First-principles data

[PET-OMat-S (machine-learned potential)] HfZr2Ni3 [Amm2], +1.2% uniaxial strain along [100]: energy relative to the unstrained cell = 0.768 meV/atom, uniaxial stress, positive in tension = 1.250 GPa
[Stillinger-Weber (force field)] Zn2SSe [Pmn21], +1.6% biaxial strain in the (010) plane, other dimensions held: energy relative to the unstrained cell = 5.859 meV/atom, mean in-plane stress, positive in tension = 2.649 GPa
[r²SCAN+rVV10] GeBiSb3Te7 [P3m1, No. 156], under biaxial strain of +1.5% in the (0001) plane: energy relative to the unstrained cell = 3.311 meV/atom, mean in-plane stress, positive in tension = 1.096 GPa
[PW91] ScInN2 [R-3m], +1.6% biaxial strain in the (0001) plane, other dimensions held: energy relative to the unstrained cell = 8.720 meV/atom, mean in-plane stress, positive in tension = 6.770 GPa